Calculations on CoNi2Ga3 (space group P4/mmm) with SevenNet-0 (machine-learned potential) yield an atomic volume of 12.2 Å³/atom.
With DFT-PBEsol, we obtain for hafnium on the tantalum site (Hf_Ta) in CsB2TaO6 (space group Pmn21) (1 out of 4) an energy of substitution of 1.26 eV.
Calculations on the (10-10) facet of Ta2Fe3Co (space group P63/mmc) (12.2 Å slab) with HSE03 yield a work function φ of 4.22 eV.
Calculations on the (0001) facet of MnAu3 (space group P63/mmc) (11.7 Å slab) with LDA (VWN) (remark: not the ground state; doubtful: it includes the strain energy of another functional's geometry) yield an E_surf of 1.31 J/m2.
With DFT-PBEsol, we obtain for the (11-20) facet of LaMnSbO6 (space group P312) (10.2 Å slab) an E_surf of 1.25 J/m2.
With hybrid DFT (HSE06), we obtain for an ultrathin sheet of germanium telluride (GeTe) (space group P3m1) (number of layers: 1) (remark: doubtful) an IP of 5.73 eV.
With DFT (r2SCAN), we obtain for TaP (space group P21/m) a lattice constant b of 4.347 Å and a mean nearest-neighbour distance of 2.502 Å.
With DFT (r2SCAN), we obtain for the (110) facet of Ag2Cu3 (space group P4/mmm) (7.9 Å slab) a mean nearest-neighbour distance of 2.529 Å, a separation of the film's two opposite outermost atomic planes of 6.211 Å and a shortest interatomic contact of 2.396 Å.